formula, symmetry, case, functional, remark, result
PdTiMoS6, "Cm, No. 8", -, PBE+D3(BJ), -, density of states within about 0.2 eV of the Fermi energy 0.207 states/eV per atom
HfZrGe2, "Pmmn, No. 59", "(100) slab, 7.9 Å film", PBE, -, density of states within about 0.2 eV of the Fermi energy 0.528 states/eV per atom
nickel(II) telluride, "R-3m, No. 166", "ultrathin sheet, 2 layers", r2SCAN, -, density of states within about 0.2 eV of the Fermi energy 0.699 states/eV per atom
palladium(II) selenide, "P63/mmc, No. 194", -, r2SCAN, -, density of states within about 0.2 eV of the Fermi energy 0.436 states/eV per atom; mean Fermi velocity ⟨v_F⟩ 4.935 10⁵ m/s
TaWMo2, "Fm-3m, No. 225", "(110) slab, 6.7 Å film", PBEsol, -, density of states within about 0.2 eV of the Fermi energy 1.048 states/eV per atom
cupric oxide, "P42/mmc, No. 131", "(101) slab, 7.7 Å film", PBEsol, "doubtful: the k-mesh, or the interpolation on it, may be too coarse", density of states within about 0.2 eV of the Fermi energy 0.701 states/eV per atom
TiNbGe4, "Amm2, No. 38", "(010) slab, 5.6 Å film", r2SCAN, -, density of states within about 0.2 eV of the Fermi energy 0.732 states/eV per atom
nickel monosilicide, "Pmmn, No. 59", "(110) slab, 8.9 Å film", PW91, -, density of states within about 0.2 eV of the Fermi energy 0.263 states/eV per atom